Q: What does HSE06 on r2SCAN geometries give for an O atom (bonded to 4 In; 3.32 Å from the defect) at an O vacancy holding two H (charge 0; as two H on metals; the missing O was bonded to 3 In and 1 Zn; nearest metals In at 2.1 Å, In at 2.3 Å, Zn at 2.3 Å, In at 2.4 Å and Zn at 2.9 Å) in InGaZnO₄ in the amorphous state (remark: such values missed their lab check; a learned potential made the glass; includes a lasting rearrangement of the glass)?
A: The electric quadrupole coupling constant C_Q of the O-17 nucleus is 2.07 MHz.

Q: What does DFT (r2SCAN) give for an O atom (bonded to 2 Ga and 1 Zn; 2.93 Å from the defect) at an O vacancy holding one H (charge -1; as H on metal; the missing O was bonded to 1 In and 2 Ga; nearest metals Ga at 1.8 Å, Ga at 2.0 Å, Ga at 2.8 Å, In at 3.0 Å and Zn at 3.3 Å) in amorphous In-Ga-Zn-O (In:Ga:Zn = 1:3:2) (remark: such values missed their lab check; a learned potential made the glass; metals trap two of the electrons, and in HSE06 such forms are almost never as stable as charge +1; includes a lasting rearrangement of the glass)?
A: The electric quadrupole coupling constant C_Q of the O-17 nucleus is 4.95 MHz and the quadrupole asymmetry parameter η is 0.37.

Q: What does LAK on r2SCAN geometries give for an O atom (bonded to 1 In, 1 Ga and 2 Zn; 3.20 Å from the defect) at an O vacancy holding two H (charge 0; as two H on metals; the missing O was bonded to 1 In and 3 Zn; nearest metals Zn at 1.9 Å, Zn at 1.9 Å, In at 2.1 Å, Zn at 2.2 Å and In at 3.6 Å) in amorphous In-Ga-Zn-O (In:Ga:Zn = 5:1:6) (remark: such values missed their lab check; a learned potential made the glass)?
A: The electric quadrupole coupling constant C_Q of the O-17 nucleus is -3.38 MHz.

Task: estimate the HSE06 on r2SCAN geometries result for an O atom (bonded to 2 Ga and 2 Zn at 1.83 to 2.38 Å) in a-Ga-Zn-O (cation ratio Ga:Zn = 1:1) (pristine structure from quench run 2) (remark: such values missed their lab check; a learned potential made the glass).
Answer: electric quadrupole coupling constant C_Q of the O-17 nucleus 3.75 MHz